Calculated properties

Ge dangling bond back-bonded to three O atoms near the GeO2/Ge(001) interface, 3.7 Å into the amorphous GeO2 from interface 2, total charge 0, reaction: Ge• + HF → Ge-F + H | HISS (remark: one path at one site in one model; the path isn't fully converged; not checked against measurements) | activation barrier in the forward direction: 1.90 eV | reverse reaction barrier: 0.83 eV
dangling bond on an O atom bonded to two Hf, near the interface between amorphous HfO2 and 1L MoS2, 1.2 Å into the amorphous HfO2 from interface 1, total charge 0, reaction: O-H → bare O + H on a nearby anion | r2SCAN+rVV10 (remark: one path at one site in one model; not checked against measurements) | activation barrier in the forward direction: 0.93 eV | reverse reaction barrier: 0.16 eV | EFS − EIS: 0.77 eV
normal Si-Si bond near the interface between Si(001) and Si4O5N2, 1.0 Å into the Si from interface 1, total charge 0, reaction: Si-Si + H2S → Si-SH + H-Si | r2SCAN+rVV10 (remark: one path at one site in one model; not checked against measurements) | activation barrier in the forward direction: 1.60 eV | reverse reaction barrier: 0.96 eV | EFS − EIS: 0.64 eV
an O vacancy near the interface of SiO2 on relaxed Si0.5Ge0.5(001), 0.1 Å into the Si0.5Ge0.5 from interface 1, total charge 0, reaction: Si-Si + H2 → Si-H + H-Si | r2SCAN+rVV10 (remark: one path at one site in one model; the reactants have a lower arrangement; not checked against measurements) | activation barrier in the forward direction: 1.45 eV | EFS − EIS: -0.26 eV